At the r2SCAN meta-GGA level, Ga-on-As substitution close to the interface of a pseudomorphic In0.5Ga0.5As layer on InP(001) (In0.5Ga0.5As side of interface 1, d = 6.7 Å, NN = 2 Ga + 2 In) (remark: one site in one model; shallow levels aren't counted) shows a stable charge across the gap of In0.5Ga0.5As of 0.00 e.

According to r2SCAN meta-GGA, an interface-adjacent H interstitial in the Al2O3/In0.5Ga0.5As(110) heterostructure (0.1 Å into the In0.5Ga0.5As from interface 2, the lower (110) face of In0.5Ga0.5As against Al2O3, bonded to 1 As at charge +1, bonded to 1 Ga at charge -1) (remark: one site in one model; shallow levels aren't counted; its depth differs with its charge) has a stable charge across the gap of In0.5Ga0.5As of 1 e.